Q: What does PET-OMat-S (machine-learned potential) give for PbMg$_{2}$BaSb (space group Pmm2)?
A: The compression modulus is 33 GPa.

Q: What does r²SCAN give for WMoScCsO$_{8}$ (space group P3m1)?
A: The compression modulus is 30 GPa.

Q: What does PET-MAD-S 1.6 (machine-learned potential) give for Sn$_{2}$PbZn$_{3}$As$_{5}$P (space group I2$_{1}$2$_{1}$2$_{1}$)?
A: The compression modulus is 58 GPa.

Q: What does GGA-PBEsol give for In$_{2}$Te$_{5}$ (space group I4/m)?
A: The compression modulus is 20 GPa.

Q: What does r²SCAN give for TaVC$_{2}$ (space group P4/mmm)?
A: The compression modulus is 323 GPa.

Q: What does MACE-MPA-0 (machine-learned potential) give for InAl$_{2}$Cu$_{3}$O$_{6}$ (space group C2/m)?
A: The compression modulus is 142 GPa.

Task: estimate the MACE-MPA-0 (machine-learned potential) result for Cu$_{5}$W (space group P6$_{3}$22).
Answer: compression modulus 184 GPa

Task: estimate the PET-MAD-S 1.6+D3(BJ) (machine-learned potential) result for Pb$_{3}$CaI$_{8}$ (space group P$\bar{3}$m1).
Answer: compression modulus 13 GPa

Q: What does PET-OMat-S (machine-learned potential) give for CoCu (space group C2/m)?
A: The compression modulus is 169 GPa.

Task: estimate the MACE-MPA-0+D3(BJ) (machine-learned potential) result for Ga$_{3}$InCd$_{2}$O$_{8}$ (space group R$\bar{3}$m).
Answer: compression modulus 147 GPa

Q: What does GGA-PBE give for TiSiN$_{2}$O (space group Cc)?
A: The compression modulus is 112 GPa.

Task: estimate the PET-MAD-S 1.6 (machine-learned potential) result for GaIn$_{3}$AsN$_{3}$ (space group Pm).
Answer: compression modulus 109 GPa

Task: estimate the PET-OMat-S (machine-learned potential) result for CrTiH (space group Amm2).
Answer: compression modulus 169 GPa

Task: estimate the GGA-PBEsol result for Zn$_{5}$HgTe$_{6}$ (space group Cm).
Answer: compression modulus 50 GPa

Task: estimate the SevenNet-0 (machine-learned potential) result for Re$_{2}$AgNaO$_{8}$ (space group I$\bar{4}$).
Answer: compression modulus 28 GPa

Q: What does EAM (force field) give for W$_{3}$Ag$_{4}$Ta (space group Im$\bar{3}$m)?
A: The compression modulus is 252 GPa.